| Crystal | Space group | Theory | Remark | Formation energy [eV/atom] |
|---|---|---|---|---|
| PdZn2Au | No. 123 | RPA@r²SCAN | doubtful: it includes the strain energy of another functional's geometry | -0.43 |
| Ca3BaO4 | No. 221 | SCAN+rVV10 | - | -3.04 |